Calculated properties

We ran rev-vdW-DF2 on the SiHBr<sub>2</sub>/Mo(111) adsorption system (remark: some starts fell apart, so it may be short-lived) and found that its minimum adsorbate–surface Br–Mo distance is 2.78 Å, its minimum adsorbate–surface Si–Mo distance is 2.35 Å, its minimum adsorbate–surface H–Mo distance is 2.06 Å, its Br–Si bond distance in the adsorbate is 2.39 Å and its Si–H bond distance in the adsorbate is 1.60 Å.